DFT results

crystal  space group  case  method  remark  principal ⁵¹V hyperfine value (smallest in size) [MHz]  principal ⁵¹V hyperfine value (middle in size) [MHz]  principal ⁵¹V hyperfine value (largest in size) [MHz]  core-polarization part of the isotropic ⁵¹V hyperfine coupling [MHz]
zincblende Si0.5Ge0.5  F-43m, No. 216  interstitial vanadium, an ordered alloy, charge 0, spin 1/2, about C3v symmetry, nucleus: V with 4 Si at 2.42 to 2.53 Å and 6 Ge at 2.78 to 2.85 Å, part of the defect and with the most spin  hybrid DFT (HSE06)  transition-metal guests' couplings missed their lab check; the ground state is unsure; the orbital term is left out, and may be large  -46.7  -149  -149  -289